Simulation summary

PET-OMat-S (machine-learned potential) gives lithium cadmium gallium sulfide (LiCd2GaS4) (I-42m) ((001) plane strained biaxially by -3%) a minimum optical phonon frequency ω_min at the Γ point (imaginary modes negative) of 63.63 cm⁻¹.
HSE gives Mg3Rh2CuIn3 (P-62m) a minimum optical phonon frequency ω_min at the Γ point (imaginary modes negative) of 93.00 cm⁻¹.
HSE gives the Ca-Mg-Zn-Al compound CaMgZn2Al (I-4m2) (+1.5% (001) biaxial strain, out-of-plane dimension fixed) a minimum optical phonon frequency ω_min at the Γ point (imaginary modes negative) of 99.01 cm⁻¹.
HISS predicts that sodium molybdenum thallium fluoride (NaMoTl2F6) (Fm-3m) has a minimum optical phonon frequency ω_min at the Γ point (imaginary modes negative) of 18.20 cm⁻¹.
HSE06+D3 predicts that LaHBrI (R3m) (at 2 GPa) has a minimum optical phonon frequency ω_min at the Γ point (imaginary modes negative) of 87.54 cm⁻¹.
r²SCAN predicts that the Ta-Ni-Al compound Ta2NiAl3 (R-3m) has a minimum optical phonon frequency ω_min at the Γ point (imaginary modes negative) of 128.2 cm⁻¹.
GGA-PBEsol gives MgHf2Au3 (P4/mmm) (at 5 GPa) a minimum optical phonon frequency ω_min at the Γ point (imaginary modes negative) of 58.97 cm⁻¹.
optPBE-vdW gives Tl2Al2TeSe3 (P3m1) a minimum optical phonon frequency ω_min at the Γ point (imaginary modes negative) of 29.55 cm⁻¹.
r2SCAN+D3(BJ)-ATM gives BeO2 (Pa-3) (+1% biaxial strain in the (001) plane) a minimum optical phonon frequency ω_min at the Γ point (imaginary modes negative) of 306.1 cm⁻¹, an orientationally averaged electronic relative permittivity εr,∞ of 3.519 and a polarization-averaged long-wavelength refractive index of 1.876.
GGA-PBEsol gives vanadium niobium boride (V4NbB4) (I4/m) (in the unit cell of V4NbC4) a minimum optical phonon frequency ω_min at the Γ point (imaginary modes negative) of 151.7 cm⁻¹.
r²SCAN gives indium gallium zinc oxide (InGaZnO4) (R3m) (-4.5% strain along the [11-20] axis, no transverse cell relaxation) a minimum optical phonon frequency ω_min at the Γ point (imaginary modes negative) of 83.78 cm⁻¹, an orientationally averaged electronic relative permittivity εr,∞ of 3.985 and a polarization-averaged long-wavelength refractive index of 1.996. Measurements on unstrained InGaZnO4 (phase not stated) find an electronic permittivity of 3.6.
GGA-PBEsol gives cesium gold iodide (Cs2AuI) (R-3m) a minimum optical phonon frequency ω_min at the Γ point (imaginary modes negative) of 39.80 cm⁻¹, an orientationally averaged electronic relative permittivity εr,∞ of 3.330, a polarization-averaged long-wavelength refractive index of 1.825 and a linear birefringence (e-ray index minus o-ray index) of 0.005.
HSE gives Nb5Mo3 (P4/mmm) a minimum optical phonon frequency ω_min at the Γ point (imaginary modes negative) of 42.12 cm⁻¹.
r²SCAN predicts that Al3GaBP5 (R3m) ((0001) plane strained biaxially by +1%) has a minimum optical phonon frequency ω_min at the Γ point (imaginary modes negative) of 70.94 cm⁻¹.
BEEF-vdW predicts that B2 InRh ((001) plane strained biaxially by -2%) has a minimum optical phonon frequency ω_min at the Γ point (imaginary modes negative) of 159.7 cm⁻¹.
GGA-PBEsol predicts that MgSbSe2I (C2/m) (uniaxial strain ε = +0.8% along [100]) has a minimum optical phonon frequency ω_min at the Γ point (imaginary modes negative) of 40.53 cm⁻¹, an orientationally averaged electronic relative permittivity εr,∞ of 9.754 and a polarization-averaged long-wavelength refractive index of 3.123.
GGA-PBEsol predicts that rutile VO2 (P42/mnm) (+1.5% biaxial strain in the (110) plane, other dimensions held) has a minimum optical phonon frequency ω_min at the Γ point (imaginary modes negative) of -278.3 cm⁻¹.
MACE-MPA-0+D3(BJ) (machine-learned potential) predicts that BiSbAlS4Br (Cm) ((001) plane strained biaxially by -2.4%) has a minimum optical phonon frequency ω_min at the Γ point (imaginary modes negative) of 51.39 cm⁻¹.
PET-MAD-S 1.6 (machine-learned potential) predicts that calcium silver magnesium silicide (CaAgMgSi2) (I-4m2) has a minimum optical phonon frequency ω_min at the Γ point (imaginary modes negative) of 102.7 cm⁻¹.
r²SCAN predicts that the La-Cu-Al-Ga compound LaCuAl2Ga (I4mm) ((001) plane strained biaxially by -3%) has a minimum optical phonon frequency ω_min at the Γ point (imaginary modes negative) of 111.7 cm⁻¹.
PET-OMAD-S (machine-learned potential) predicts that Ga3PAsSb (C222_1) has a minimum optical phonon frequency ω_min at the Γ point (imaginary modes negative) of 62.44 cm⁻¹, a Tr(κL)/3 at 300 K of 16.69 W/mK and a directionally averaged lattice thermal conductivity at 300 K without isotope scattering of 16.98 W/mK.
r²SCAN predicts that Ru2La2GeSi (P4mm) (under 6 GPa pressure) has a minimum optical phonon frequency ω_min at the Γ point (imaginary modes negative) of 101.1 cm⁻¹.
r²SCAN gives zircon-type LuVO4 (I41/amd) (+1.6% biaxial strain in the (001) plane) a minimum optical phonon frequency ω_min at the Γ point (imaginary modes negative) of 104.5 cm⁻¹.
SevenNet-0 (machine-learned potential) predicts that the Mn-Zn-Sn compound MnZnSn (P4/nmm) (in the unit cell of MnZnGe) has a minimum optical phonon frequency ω_min at the Γ point (imaginary modes negative) of 97.88 cm⁻¹.
GGA-PBEsol gives the Ba-Ir-Cu compound Ba2IrCu (R3m) (under 0.5 GPa pressure) a minimum optical phonon frequency ω_min at the Γ point (imaginary modes negative) of 59.21 cm⁻¹.
PET-OMAD-S+D3(BJ) (machine-learned potential) predicts that MgCaPCl (R-3m) has a minimum optical phonon frequency ω_min at the Γ point (imaginary modes negative) of 82.42 cm⁻¹.
MACE-MPA-0 (machine-learned potential) gives Ge2Sn4Se5Te (P3m1) a minimum optical phonon frequency ω_min at the Γ point (imaginary modes negative) of 24.44 cm⁻¹.
r²SCAN predicts that GeSi7 (P-4m2) has a minimum optical phonon frequency ω_min at the Γ point (imaginary modes negative) of 104.5 cm⁻¹, a Tr(κL)/3 at 300 K of 70.16 W/mK, a κ_lat ⊥ c at 300 K of 78.79 W/mK, a lattice thermal conductivity κL along c at 300 K of 52.90 W/mK and a directionally averaged lattice thermal conductivity at 300 K without isotope scattering of 77.66 W/mK.
SevenNet-0 (machine-learned potential) gives scandium indium aluminum nitride (ScInAl2N4) (P-4m2) a minimum optical phonon frequency ω_min at the Γ point (imaginary modes negative) of 119.8 cm⁻¹.
r2SCAN+D3(BJ) predicts that ZnAgPO4 (I-4) has a minimum optical phonon frequency ω_min at the Γ point (imaginary modes negative) of 79.10 cm⁻¹, an orientationally averaged electronic relative permittivity εr,∞ of 2.913, a polarization-averaged long-wavelength refractive index of 1.707 and a linear birefringence (e-ray index minus o-ray index) of -0.012.
r²SCAN gives lithium silver titanium selenide (Li2Ag2TiSe4) (C222) a minimum optical phonon frequency ω_min at the Γ point (imaginary modes negative) of -149.1 cm⁻¹, an orientationally averaged electronic relative permittivity εr,∞ of 5.218 and a polarization-averaged long-wavelength refractive index of 2.284.
HSE06+D3 gives AsF3 (Cmcm) a minimum optical phonon frequency ω_min at the Γ point (imaginary modes negative) of -303.3 cm⁻¹.